ZnCo4Fe in C2/m by GGA-PBEsol -> calculated band gap 0.00 eV
ZnTe in P6422, at 4 GPa by HSE -> calculated band gap 1.54 eV [lab value: ZnTe (sphalerite, F-43m) at ambient pressure: band gap = 2.2 eV]
Li5PTe in P4/mmm, in the Li5PSe lattice by HSE -> calculated band gap 1.80 eV
ZnMgSr4Sb4 in Cm, (001) plane strained biaxially by -1.5% by evGW0@r²SCAN -> calculated band gap 1.44 eV
SrBaHf2O6 in P4/mmm by PBE0@PBE -> calculated band gap 6.15 eV
HgZn2S2Te in Cm, in the Cd2HgS2Te lattice by HSE -> calculated band gap 0.99 eV
Nb3Si5C8 in P3m1, under 8 GPa pressure by LAK -> calculated band gap 0.00 eV
ScBr2I in C2/m, biaxially strained by +2.4% in the (001) plane, cell otherwise fixed by DFT-LDA -> calculated band gap 2.45 eV
InZr3N in Pm-3m, -2% uniaxial deformation along [001] by BEEF-vdW -> calculated band gap 0.00 eV
Cu7Ti3 in C2/m, in the Ti3Al7 lattice by r²SCAN -> calculated band gap 0.00 eV
AuCuK2Cl6 in I4/mmm, (001) plane strained biaxially by +0.5% by HSE (remark: doubtful: the step to a band edge, which was taken from another method's bands, may not hold here) -> calculated band gap 1.07 eV
Hf2Sr3S7 in I4/mmm, in the Ba3Hf2S7 lattice by LAK -> calculated band gap 1.27 eV